DFT results

1. ZnThAsN (space group P4/nmm), spin-restricted: DFT-r2SCAN density 8.47 g cm⁻³, cohesive energy 5.09 eV/atom
2. RbTlZrSe3 (space group P21/m): r2SCAN+rVV10 density 5.83 g cm⁻³, energy above the convex hull of competing phases -3 meV/atom, cohesive energy 4.20 eV/atom
3. Ag8Zn4In (space group C2/m): DFT-r2SCAN density 9.50 g cm⁻³, energy above the convex hull of competing phases 35 meV/atom, cohesive energy 2.42 eV/atom, total DOS at the Fermi energy 0.28 per eV per atom
4. HfTi2O6 (space group C2/m): DFT-r2SCAN density 5.96 g cm⁻³, energy above the convex hull of competing phases 64 meV/atom, cohesive energy 7.07 eV/atom
5. VBa3As3O (space group Pnma): r2SCAN+rVV10 density 4.86 g cm⁻³, cohesive energy 4.60 eV/atom
6. CaSiO3 (space group C2/c): DFT-r2SCAN density 3.09 g cm⁻³, energy above the convex hull of competing phases 41 meV/atom, cohesive energy 6.29 eV/atom [observed: CaSiO3 (wollastonite (triclinic), P-1): density 2.92 g/cm³ (293 K)]
7. NbSe5 (space group P-1): r2SCAN+rVV10 density 5.28 g cm⁻³, cohesive energy 3.86 eV/atom
8. Hf3ScN (space group Pmn21): DFT-r2SCAN density 10.57 g cm⁻³, energy above the convex hull of competing phases 73 meV/atom, cohesive energy 6.39 eV/atom, total DOS at the Fermi energy 0.68 per eV per atom
9. Ni4Sc3Y (space group R-3m): DFT-r2SCAN density 5.75 g cm⁻³, energy above the convex hull of competing phases 33 meV/atom, cohesive energy 4.76 eV/atom, total DOS at the Fermi energy 0.64 per eV per atom
10. Cs2GeTe3 (space group C2/m): r2SCAN+rVV10 density 4.54 g cm⁻³, energy above the convex hull of competing phases 14 meV/atom, cohesive energy 2.99 eV/atom
11. NbTe3 (space group Cmcm): r2SCAN+rVV10 density 7.33 g cm⁻³, energy above the convex hull of competing phases 18 meV/atom, cohesive energy 3.96 eV/atom, total DOS at the Fermi energy 0.41 per eV per atom
12. LaNi2In (space group Pmma): DFT-r2SCAN density 7.97 g cm⁻³, energy above the convex hull of competing phases 4 meV/atom, cohesive energy 4.33 eV/atom, total DOS at the Fermi energy 0.51 per eV per atom
13. ordered Hf0.5Ti0.5Se2 (space group P2/m): r2SCAN+rVV10 density 6.34 g cm⁻³, energy above the convex hull of competing phases 15 meV/atom, cohesive energy 5.14 eV/atom
14. CuPd5Mn2 (space group I4/mmm): DFT-r2SCAN density 10.15 g cm⁻³, energy above the convex hull of competing phases 21 meV/atom, cohesive energy 4.21 eV/atom, total DOS at the Fermi energy 0.53 per eV per atom
15. ordered Ag2Mg0.875Cd0.125O4 (space group I-4): DFT-HSE06 density 6.44 g cm⁻³, energy above the convex hull of competing phases 255 meV/atom
16. RaBa(O2)2 (space group Cmmm): r2SCAN+rVV10 density 6.93 g cm⁻³, energy above the convex hull of competing phases 8 meV/atom, cohesive energy 4.65 eV/atom